- wurtzite AlN, pair made of Sc substituting for Al and Si substituting for Al (Sc_Al–Si_Al), charge 0, spin 1/2, about C1 symmetry, nucleus: N with 4 Al at 1.86 to 1.90 Å, 3.58 Å from the atom with the most spin: HSE06 hybrid DFT isotropic part of the nitrogen-14 hyperfine tensor 35.9 MHz, ¹⁴N anisotropic hyperfine constant b (A∥ = a + 2b) 2.07 MHz, quadrupolar coupling constant CQ for nitrogen-14 -0.15 MHz, nuclear quadrupole coupling asymmetry η 0.78, Voronoi atomic spin population ρ 0.061 electrons, s-orbital spin population in the atom's PAW sphere 0.011 electrons